K₂LaInI₆ (R3, No. 146)
functional: r2SCAN+rVV10
mean Bader basin volume (K): 23.2 Å³
mean Bader basin volume (La): 23.3 Å³
mean Bader basin volume (In): 32.1 Å³
mean Bader basin volume (I): 57.5 Å³